Computed values

When rodolicoite (ferric phosphate) is calculated with r2SCAN+U and HSE06, the max. thickness-shear k² is 2.2 %, the largest thin-film piezoelectric coefficient e31,f is 0.17 C/m² and the maximum harvesting FOM (e31,f)²/(ε_0ε_r) is 0.54 GPa.
We ran DFT-r2SCAN on trigonal MgHgS₂ [P3m1] and found that its thermal pressure coefficient along the a axis at 300 K is 0.80 MPa/K, its thermal pressure coefficient along the b axis at 300 K is 0.80 MPa/K and its temperature derivative of thermal pressure in the c direction at 300 K is 0.70 MPa/K.
When positive charge carriers (holes) in tetragonal Sr₄PtTi₃O₁₂ [P4/m] is calculated with r2SCAN with spin–orbit coupling (remark: The undoped crystal's own electrons and holes change the coefficient by 10 μV/K or more up to 10¹⁸ per cm³ at 900 K, and the second set's often at heavier doping and lower temperature too. Those values hang on the gap, and on giving electrons and holes the same relaxation time. r2SCAN usually makes a gap too narrow. HSE06 gives these bands a gap of 2.66 eV), the thermoelectric power (TEP) at 900 K with doping of 1e+18 per cubic centimetre is 729 μV K⁻¹, the thermoelectric power (TEP) at 900 K with doping of 1e+19 per cubic centimetre is 547 μV K⁻¹, the thermoelectric power (TEP) at 900 K with doping of 1e+20 per cubic centimetre is 349 μV K⁻¹ and the thermoelectric power (TEP) at 900 K with doping of 1e+21 per cubic centimetre is 146 μV K⁻¹.
When cubic Cr₄SnS₈ [F-43m] (temp. 300 K) is calculated with DFT-r2SCAN, the median mean free path of heat-carrying phonons is 140 nm, the median group velocity of heat-carrying phonons is 2.8 km/s and the median relaxation time τ of the heat carriers is 47 ps.
We ran DFT-r2SCAN on triclinic GeAs₂O₇ [P-1] (temp. 300 K) and found that its 50% thermal conductivity accumulation frequency is 62 cm⁻¹ and its 90% thermal conductivity accumulation frequency is 185 cm⁻¹.
We ran HSE06 with spin–orbit coupling on holes in BeGeP2 [I-42d] and found that its maximum power factor divided by relaxation time at 300 K is 14 ×10¹⁰ W/(m K² s), its maximum power factor divided by relaxation time at 600 K is 42 ×10¹⁰ W/(m K² s) and its maximum power factor divided by relaxation time at 900 K is 74 ×10¹⁰ W/(m K² s).
We ran DFT-r2SCAN on monoclinic ZnBe₂Te₃ [Cc] (temp. 600 K) and found that its cubic anharmonicity of the forces at classical thermal amplitudes as a percentage of the harmonic term is 25, its four-phonon percentage of the total scattering rate of heat-carrying phonons is 14 and its Wigner coherence term as a percentage of total κL is 2.
When Heusler Co₂VAl is calculated with DFT-PBEsol, the electron-phonon resistivity at 300 K is 15.0 μΩ·cm.